DFT results

## chalcopyrite ZnSiAs<sub>2</sub> (space group I-42d)
r2SCANh results
heat of formation: -0.3 eV/atom
measured: formation enthalpy = -92.9 kJ/mol

## LaSi (space group Cmcm)
DFT-r2SCAN results
bulk elastic modulus: 66 GPa

## Rb<sub>4</sub>BiSb(IO<sub>3</sub>)<sub>10</sub> (space group C2)
r2SCANh results
total magnetic moment per atom: 0.0 Bohr magnetons per atom

## Be<sub>26</sub>PdSe<sub>27</sub> (space group F-43m)
DFT-HSE06 results
calculated bandgap energy: 0.0 eV